DFT results

orthorhombic LaIBr2 (Cmc21) by r2SCAN+D3(BJ) (remark: without LO-TO splitting) → highest phonon wavenumber at q = 0 (without LO–TO splitting) 166 cm^-1